Computed values

| crystal | case | theory | remark | result |
|---|---|---|---|---|
| MeCHO adsorbed on bare θ-TaN(0001), ending in Ta | undissociated, 1.12 molecules/nm² | r2SCAN+rVV10 | this method missed its lab check; the surface is metastable, as it has a lower form | adsorption energy (negative if bound) -3.37 eV |
| RuO4 on Si(111) whose top Si atoms each carry one H | undissociated, 0.87 molecules/nm² | rev-vdW-DF2//r2SCAN+rVV10 | not checked against measurements; at best metastable, as a reacted form is lower in r2SCAN+rVV10; a bond of the surface opens | adsorption energy (negative if bound) -2.25 eV |
| MeOH adsorbed on Ru(0001), with a full layer of H in fcc hollows | undissociated, 0.99 molecules/nm² | r2SCAN+rVV10 | not checked against measurements | adsorption energy (negative if bound) -0.31 eV |
| Si2H6 adsorbate on the Si termination of CoSi2(111) with an existing SiCl adlayer (5.4 SiCl nm⁻²) | simulation cell of 1.12 nm² in the surface plane | r2SCAN+rVV10//rev-vdW-DF2 | the same calculation in rev-vdW-DF2 missed its lab check on clean surfaces | adsorption energy (negative if bound) -0.46 eV; change in adsorption energy from the clean surface (positive if weaker) -0.13 eV |
| EtCOOH adsorbed on α-cristobalite SiO2(101) with 2.4 OSiMe3 and 2.4 OH per nm² | coverage 0.61 per nm², intact | rev-vdW-DF2//r2SCAN+rVV10 | not checked against measurements; distant slab atoms move, so it may depend on the cell's size; one of several forms of this termination; at best metastable, as a reacted form is lower in r2SCAN+rVV10 | adsorption energy (negative if bound) -0.79 eV |
| NH2 adsorbed on fluorinated monoclinic ZrO2(-111), with 18.0 F per nm² | coverage 0.75 per nm², intact | HSE06-D3//r2SCAN+rVV10 | not checked against measurements; the surface is metastable, as it has a lower form | adsorption energy (negative if bound) -1.06 eV |
| Al(CH3CH(CH2)CH3)3 adsorbed on Al/Co-terminated CoAl(110) | - | r2SCAN+rVV10//rev-vdW-DF2 | the same calculation in rev-vdW-DF2 missed its lab check; some starts fell apart, so it may be short-lived; the slab's lower magnetic state isn't used | adsorption energy (negative if bound) -2.13 eV; formation energy (against Al(s), CH4(g) and H2(g)) 6.64 eV |
| cyclo[C(CHCH3)CHCHCHCH] adsorbed on δ-phase Ni2Si(100) with Ni termination (axes b < a < c) | - | RPBE//rev-vdW-DF2 | the same calculation in rev-vdW-DF2 missed its lab check | adsorption energy (negative if bound) -1.12 eV; formation energy (against CH4(g) and H2(g)) 7.91 eV |